Calculated properties

- triclinic Br2CsI4In2Y in P1, uniaxial [001] strain of +2%, laterally clamped: GW (G0W0@r2SCAN) theoretical minimum direct energy gap 4.122 eV
- trigonal KRbSSe in P3m1: DFT (PBEsol) V/N 33.4 Å^3/atom
- monoclinic Mg2Se3TeZn2 in Cm: r2SCAN+rVV10 ΔHf -1.04 eV atom⁻¹
- tetragonal BHfInTi2 in P4/mmm: DFT (r2SCAN) near-Fermi-level density of states (DOS, window half-width ≈ 0.2 eV) 0.624 states/eV per atom
- TiAl3 in P63/mmc: DFT (r2SCAN) V/N 15.6 Å^3/atom
- cubic Au7Ge in Fm-3m: DFT (PBEsol) near-Fermi-level density of states (DOS, window half-width ≈ 0.2 eV) 0.278 states/eV per atom
- trigonal Be3S5SeZn3 in P3m1: r2SCAN+D3(BJ) orientationally averaged electronic relative permittivity εr,∞ 5.322, isotropically averaged refractive index n(λ → ∞) 2.307, birefringence Δn (ne − no) 0.031
- half-Heusler HfPdSn, -1.2% isotropic strain within the (111) plane: revM11 theoretical minimum direct energy gap 5.843 eV
- orthorhombic Mg4S2Se3Zn in Imm2, +1.5% isotropic strain within the (001) plane: HISS theoretical minimum direct energy gap 4.064 eV
- monoclinic CGe2Si6Sn3 in C2: PET-OMAD-S (machine-learned potential) compression modulus 78 GPa
- orthorhombic Fe2GaY2 in Immm: hybrid DFT (HSE06) magnetic moment per atom 0.96 μB/atom
- cubic BMg2OSc6 in Fm-3m: hybrid DFT (HSE06) (remark: without LO-TO splitting) maximum zone-center phonon frequency (no LO-TO splitting) 500 1/cm